Simulation summary

Within r2SCAN+rVV10, SbSi (C2/m) is found to have a m$_{e}$* along b of 0.15 m_e, a m$_{e}$* (17° from [10$\bar{1}$]) of 0.30 m_e and a m$_{e}$* (11° from [101]) of 3.1 m_e.

K6Po2O (P-3m1) was studied in r2SCAN+rVV10, where its EFG V$_{zz}$ (O) equals 3.03 ×10²¹ V/m², its η$_{Q}$(O) equals 0.00, its magnitude of e²qQ/h at the O site equals 1.87 MHz and its highest ν$_{NQR}$(O) equals 0.562 MHz.

Within r2SCAN meta-GGA, Al$_{8}$Fe$_{4}$Sc (I4/mmm) is found to have an elastic constant C$_{11}$ of 287 GPa, an elastic constant C$_{12}$ of 42.4 GPa, an elastic constant C$_{13}$ of 43.9 GPa, an elastic constant C$_{33}$ of 272 GPa, an elastic constant C$_{44}$ of 72.4 GPa and an elastic constant C$_{66}$ of 79.6 GPa.

Within r2SCAN meta-GGA, InMg$_{2}$N (R$\bar{3}$m) is found to have a mean Bader basin volume V$_{Bader}$ of Mg of 6.0 Å³, a mean Bader basin volume V$_{Bader}$ of In of 34.8 Å³ and a mean Bader basin volume V$_{Bader}$ of N of 21.1 Å³.

The 119Sn Mössbauer spectrum of Ac$_{3}$Al$_{5}$O$_{14}$Sn (P321) was studied in r2SCAN meta-GGA, where its Sn isomer shift δ (vs. CaSnO$_{3}$ or SnO$_{2}$) equals 0.05 mm/s, its Mössbauer quadrupole splitting of tin equals 0.30 mm/s, its EFG V$_{zz}$ (Sn) equals -3.60 ×10²¹ V/m² and its η$_{Q}$(Sn) equals 0.00.

Within r2SCAN meta-GGA, Ir$_{2}$NiRu (P4/mmm) is found to have a Ni-site μ$_{spin}$ magnitude (incl. SOC) of 0.51 Bohr magnetons and a net spin magnetisation including spin-orbit coupling of 0.66 μB per formula unit.

SSeZr (P6$_{3}$mc) was studied in r2SCAN+rVV10, where its bulk elastic modulus equals 35 GPa.

Within r2SCAN meta-GGA, Ag$_{3}$HfSc$_{4}$ (P4/mmm) is found to have a mean net atomic charge of Sc from Bader analysis of 1.42 e, a mean net atomic charge of Hf from Bader analysis of -1.16 e and a mean net atomic charge of Ag from Bader analysis of -1.50 e.